Formula; Symmetry; Functional; Average volume per atom [A^3/atom]
ZrS2Br2; C2/m; SevenNet-0+D3(BJ) (machine-learned potential); 25.3